DFT results

- reaction 3 Rh(acac)(CO)2(g) + 8 SiH3Cl(g) → Rh3Si4(s) + 3 CH3CCH(g) + 4 SiCl2(g) + 3 CH2CO(g) + 6 CO(g) + 21/2 H2(g) + 3 H2O(g), acac: acetylacetonate: RPBE//rev-vdW-DF2 (remark: this method missed its lab check, putting depositions too far uphill) electronic reaction energy 12.16 eV, reaction free energy with each gas at 1 bar (200 °C) -1.49 eV, reaction free energy with each gas at 1 bar (300 °C) -4.06 eV, reaction free energy with each gas at 1 bar (400 °C) -6.62 eV
- clean Mo(110) surface, Si atom (in SiH; bonded to H, and to 4 Mo of the surface) of reacted SiH2 (split into SiH (on Mo) and H (on Mo)), coverage 0.89 × 10¹⁴ cm⁻²: r2SCAN ΔSCF on r2SCAN+rVV10 geometries (remark: its lab check passed, but had no case like this; other products may be lower) core-level Si 2p3/2 binding energy (from the Fermi level, calibrated to one measured line) 98.63 eV
- Be in place of Al at the 180° domain wall on (21-30) in wurtzite AlN, an IDB* with a kink every 2½ cells, whose step moves those kinks, charge -1, one defect per 82 Å² of wall: r2SCAN+rVV10 (remark: not checked against measurements) barrier for the same area of wall without the defect 1.025 eV
- amorphous Si3N4 with 4.3 NH2 and 4.3 NH per nm², reaction [C4H6O2]H* + RuO4 → [C4H6O2]ORuO2(OH)* at a full inhibitor layer of butanoic acid (bound by nPrCOOH + NH2* → C4H7O2* + NH3; 4.3 per nm²), less one molecule per cell,, 1.16 nm² cell, gas at 10 Pa: transition-state theory on optB88-vdW//r2SCAN+rVV10 (remark: not checked against measurements; its edge-sharing tetrahedra may be unusually reactive; one patch of a glass that a learned potential made; the slab has a lower form; with estimated vibrations) log10 of the net rate per site in s⁻¹, ignoring competing reactions (150 °C) -5.4, log10 of the net rate per site in s⁻¹, ignoring competing reactions (250 °C) -4.3, log10 of the net rate per site in s⁻¹, ignoring competing reactions (350 °C) -5.1
- W(110) with 0.9 F/nm² on the terrace, etch step *WOF3 + *F → WOF4(g) (the W is an adatom, and takes F from the terrace), in-plane supercell area: 1.13 nm2: transition-state theory on r2SCAN+rVV10 (remark: not checked against measurements; a higher saddle may lie on the way; the products lie above the transition state) log10 of the rate constant of crossing the barrier in s⁻¹ (25 °C) -2.5, log10 of the rate constant of crossing the barrier in s⁻¹ (250 °C) 3.9, log10 of the rate constant of crossing the barrier in s⁻¹ (600 °C) 7.3
- amorphous Al2O3 with an areal fluorine density of 7.2 atoms/nm², etch step *AlF2 + *O + HF(g) + H2O(g) → *AlF2-F + *O-H + H2O(g) (HF splitting its H-F bond over AlF2 and O, with H2O as the proton's relay), initial bond lengths of the site's one Al: Al–F 1.65 and 1.72 Å, Al–O 1.79 and 1.82 Å, 1.11 nm² surface cell: r2SCAN+rVV10 (remark: not checked against measurements; one patch of a glass that a learned potential made; one site of one small amorphous model; the surface is metastable, as it has a lower form) co-adsorption energy of both molecules before reaction (negative if bound) -2.28 eV
- SiF2CH3(ads) → SiFCH3(ads) + F(ads) on the Ru(0001) surface: rev-vdW-DF2 (remark: not checked against measurements) reaction energy (each species adsorbed separately) 0.69 eV
- a-In-Zn-O (cation ratio In:Zn = 1:2), O atom (bonded to 1 In and 3 Zn at 1.98 to 2.15 Å), pristine structure from quench run 2: HSE06 on r2SCAN geometries (remark: such values missed their lab check; a learned potential made the glass) quadrupole coupling C_Q of ¹⁷O 3.20 MHz
- F dopant at the O site of amorphous Ga-Zn-O with cation ratio Ga:Zn = 1:1, threefold O site in the pristine host, with Ga at 1.79 Å and Zn at 1.90 and 1.95 Å: DD-PBE0 (remark: a learned potential made the glass; not checked against measurements; one site in one model) reaction energy of filling the O vacancy (negative if favourable) (from ½F2, charge 0 when empty and +1 when filled, Fermi level at the conduction band minimum) -3.42 eV, reaction energy of filling the O vacancy (negative if favourable) (from ½F2, charge +2 when empty and +1 when filled, Fermi level at the conduction band minimum) -6.25 eV
- zinc-blende InAs [F-43m], Hf on In's site, charge +1: DFT (PBEsol) distance from Hf to As (the 4 nearest As) 2.59 Å
- clean GaN(11-20), reaction Al (adatom) + Ga (top layer) → Al (top layer) + Ga (adatom) (an adatom's exchange into the top layer), 1.14 nm² cell: transition-state theory on rev-vdW-DF2//r2SCAN+rVV10 (remark: not checked against measurements; its electronic state is in doubt) log10 of the rate constant of crossing the barrier in s⁻¹ (700 °C) 6.5, log10 of the rate constant of crossing the barrier in s⁻¹ (900 °C) 7.6, log10 of the rate constant of crossing the barrier in s⁻¹ (1100 °C) 8.3
- TiSi2 [#70], randomly distributed C interstitials, defect-to-lattice-site ratio 11.9:100: DFT (PBEsol) (remark: a cell changed shape, which a film might not allow) typical distance from C to the nearest C 3.26 Å, typical distance from C to the nearest Ti 2.38 Å, typical distance from C to the nearest Si 1.87 Å, typical distance from Ti to the nearest Ti 3.12 Å, typical distance from Ti to the nearest Si 2.53 Å, typical distance from Si to the nearest Si 2.47 Å